Calculated properties

We ran DD-PBE0 on HSE06 geometries on Mg on Ga's site in wurtzite GaN in P63mc (charge 0, spin 1/2, about C1 symmetry, nucleus: Ga with 4 N at 1.94 to 1.95 Å, 4.85 Å from the atom with the most spin) (remark: may not be the lowest state of this charge; the cell is far too small for this state) and found that its ⁶⁹Ga quadrupole coupling constant is 2.36 MHz and its Voronoi spin population of the atom is -0.001 electrons.